Simulation summary

Task: estimate the r2SCAN+rVV10 result for the etch step (*O)2SiF2 + CF2(g) → (*O)SiF2-CF2-*O (CF2 inserting into the Si-O back bond) on OH-terminated α-quartz SiO2(0001) (geminal silanols, 9.7 OH/nm²) (computational cell spanning 1.44 nm² in the surface plane) (remark: charges from the smooth valence density).
Answer: Bader charge QB (reacting O, TS) -1.38 e, Bader charge QB (reacting Si, TS) 3.23 e and Bader charge QB (reacting C, TS) 1.14 e

Task: estimate the PBEsol ΔSCF on r2SCAN+rVV10 geometries result for a C atom (bonded to 2 H, C and Ga; one of 2 alike) of intact adsorbed GaEt3 on clean amorphous InGaZnO4 surface (surface concentration Γ = 0.86 nm⁻²) (remark: its lab check passed, but had no case like this; one small patch, and a learned potential made the glass; partly dissociated, with a bond stretched by over 18%; at best metastable, as a reacted form is lower).
Answer: C 1s XPS peak position on a binding-energy scale zeroed at the adsorbate-free surface's vacuum level and calibrated with one measured line 289.62 eV